Calculated properties

Calculations on vacancy-ordered double perovskite Cs2TeBr6 with r2SCAN+rVV10 shifted to the HSE06 gap yield a direct-transition absorption coefficient α(589 nm) of 0.00 per μm and an ideal solar cell efficiency η (thickness L = 0.5 μm, direct absorption) of 6.1 %. Calculations on Ba2HfZrS6 (#225) with r2SCAN+rVV10 shifted to the HSE06 gap yield a direct-transition absorption coefficient α(589 nm) of 7.9 per μm and an ideal solar cell efficiency η (thickness L = 0.5 μm, direct absorption) of 19.6 %. With r2SCAN shifted to the HSE06 gap, we obtain for K2NpSbO6 (#225) a direct-transition absorption coefficient α(589 nm) of 0.00 per μm and an ideal solar cell efficiency η (thickness L = 0.5 μm, direct absorption) of 7.0 %. Calculations on A-site-ordered spinel CuGaCr4S8 with r2SCAN shifted to the HSE06 gap yield a direct-transition absorption coefficient α(589 nm) of 1.9 per μm and an ideal solar cell efficiency η (thickness L = 0.5 μm, direct absorption) of 24.1 %.